Calculated properties

compound; space group; case; functional; remark; result
pyrophanite (TiMnO3); #148; -; WC; not the ground state; calculated band gap 1.1 eV
vacancy-ordered double perovskite PtK2Br6; -; on the lattice of K2PtCl6; HSE06@PBE; -; calculated smallest direct gap 1.776 eV
monoclinic ordered Ge0.25Si0.75; #11; -; WC; -; lowest optical phonon at the zone centre (negative if imaginary) 58.97 cm⁻¹
tetragonal ordered InAs0.5Sb0.5; #99; started as Pmm2; PBE; -; volume 27 Å³ per atom
orthorhombic NbPb2AlO6; #38; Amm2 order with 67% unlike pairs; PBE; -; volume 13 Å³ per atom
cubic Bi2Na; #227; -; PBEsol; doubtful; density of states within about 0.2 eV of the Fermi level 0.386 states/eV per atom
orthorhombic ordered Si0.25Ge0.75O2; #71; +1.5% biaxial strain in the (001) plane; PBEsol; -; "energy relative to the unstrained cell 8.081 meV/atom; mean in-plane stress, positive in tension 9.791 GPa"
monoclinic ordered Ge0.75Sn0.25; #8; -; GFN1-xTB (tight binding); -; volume 26 Å³ per atom
Si2N2O; Cmc21; -2.4% uniaxial strain along [100]; LDA; -; "longest distance from Si to its first shell of neighbours 1.722 Å; mean transverse strain 0.476 %"
hexagonal IrRu; #187; -3% biaxial strain in the (0001) plane, other dimensions held; RPBE; -; "density of states within about 0.2 eV of the Fermi level 0.831 states/eV per atom; mean Fermi velocity 6.033 10⁵ m/s"
rhombohedral Bi2S3; #166; -; PBE+D3; without LO-TO splitting; top optical phonon 263 cm⁻¹
cubic W2Ni; #225; -; PBEsol; -; density of states within about 0.2 eV of the Fermi level 1.227 states/eV per atom